First-principles data

| Compound | Symmetry | Method | Remark | Energy of mixing from Nb2CSe2 and Ta2CSe2 in the R-3m structure [meV/atom] |
|---|---|---|---|---|
| monoclinic C₃NbSe₆Ta₅ | Cm | r²SCAN-L | doubtful: it includes the strain energy of another functional's geometry | -2.511 |